DFT results

rVV10 run on 1T-titanium(IV) sulfide, under uniaxial strain of +2% in the [112̄0] direction (remark: without LO-TO splitting) finished: ω_max(Γ) = 342 cm-1